Simulation summary

compound & case & functional & remark & initial-state gallium 1s core-electron binding energy minus its mean value in the film without defects [eV] & Ga 1s binding energy shift in the initial-state approximation, relative to the same atom without the defect [eV] \\
\hline
amorphous InGaZnO4 quenched at 270 K/ps & Ga atom (bonded to 4 O; 3.30 Å from the defect) at an O vacancy holding one H (charge +1; as H on metal; the missing O was bonded to 2 In and 2 Zn; nearest metals Zn at 2.0 Å, Zn at 2.0 Å, In at 2.1 Å, Zn at 3.2 Å and Ga at 3.3 Å) & r²SCAN & not checked against measurements; a learned potential made the glass; includes a lasting rearrangement of the glass; without the cell's charged background, about 0.2 eV higher per unit of positive charge; with the core hole its sign may differ & -0.28 & -0.23 \\